Simulation summary

Compound	Symmetry	Case	Method	E_vac − E_CBM [eV]
Ba2La2ZnW2O12	R-3	(01-12) surface, ending in O over La, from the bulk band edges	r2SCAN	1.69
CaFe₅O₇	Cmcm	(001)-oriented surface, top layer Fe, then O, from the bulk band edges	HSE06	3.74